Calculated properties

| compound | space group | system | method | remark | E_vac − EF [eV] |
|---|---|---|---|---|---|
| pilsenite (Bi4Te3) | - | (11-20)-oriented surface, 6.7 Å film | PBE+D3 | - | 4.24 |
| CuSnO2 | P4mm | sheet, 3 layers | PBE+D3(BJ) | doubtful | 4.91 |